Computed values

compound	system	method	remark	integrated IR absorption intensity per cell, polarised along the surface normal [km/mol]
α-quartz SiO2(10-10) with 7.6 vicinal silanols per nm²	band of the O-H stretch of weakly hydrogen-bonded OH bonded to Si (one mode per cell) at the reacting site before the step O-H* + SiMe3(NMe2) → O-SiMe3* + HNMe2, 1.3 nm² surface cell	rev-vdW-DF2	not checked against measurements	7.8